DFT results

formula	case	theory	remark	result
gas-phase reaction SnCl(OiPr)3 → Sn(OiPr)3 + Cl	-	r²SCAN-D4//PBE0-D3(BJ)	-	ΔH_diss(298 K) of the bond 358.8 kJ mol⁻¹
gas-phase reaction ZrH(NMe2)3 → Zr(NMe2)3 + H	-	ωB97M-V//PBE0-D3(BJ)	not checked against measurements	ΔH_diss(298 K) of the bond 329.4 kJ mol⁻¹; G(products) − G(reactants) at 298 K and 1 bar 295 kJ mol⁻¹; G(products) − G(reactants) at 500 K and 1 bar 272 kJ mol⁻¹; G(products) − G(reactants) at 700 K and 1 bar 248 kJ mol⁻¹
gas-phase reaction Zr(NH2)(NMe2)3 → Zr(NMe2)3 + NH2	-	ωB97M-V//PBE0-D3(BJ)	not checked against measurements	ΔH_diss(298 K) of the bond 421.8 kJ mol⁻¹; G(products) − G(reactants) at 298 K and 1 bar 380 kJ mol⁻¹; G(products) − G(reactants) at 500 K and 1 bar 352 kJ mol⁻¹; G(products) − G(reactants) at 700 K and 1 bar 323 kJ mol⁻¹
gas-phase reaction CoCp(chd) → CoCp + chd	chd: 1,3-cyclohexadiene	ωB97M(2)//PBE0-D3(BJ)	not checked against measurements; far from the other functionals	ΔH_diss(298 K) of the bond 423.9 kJ mol⁻¹
gas-phase reaction InH2(SiH3) → InH2 + SiH3	-	PBE0-D3(BJ)	not checked against measurements	ΔH_diss(298 K) of the bond 255.3 kJ mol⁻¹; reaction entropy at 298 K and 1 bar 123 J/(mol K)
gas-phase reaction AlMe2Cl(SMe2) → AlMe2Cl + Me2S	-	r²SCAN-D4//PBE0-D3(BJ)	this method missed its lab check	ΔH_diss(298 K) of the bond 91.9 kJ mol⁻¹
gas-phase reaction SnF4(AsH3) → SnF4 + AsH3	-	CCSD(T)//PBE0-D3(BJ)	not checked against measurements	ΔH_diss(298 K) of the bond 35.6 kJ mol⁻¹
gas-phase reaction LaCl3(PMe3) → LaCl3 + PMe3	-	ωB97M-V//PBE0-D3(BJ)	not checked against measurements	ΔH_diss(298 K) of the bond 114.1 kJ mol⁻¹; G(products) − G(reactants) at 298 K and 1 bar 66 kJ mol⁻¹; G(products) − G(reactants) at 500 K and 1 bar 30 kJ mol⁻¹; G(products) − G(reactants) at 700 K and 1 bar -6 kJ mol⁻¹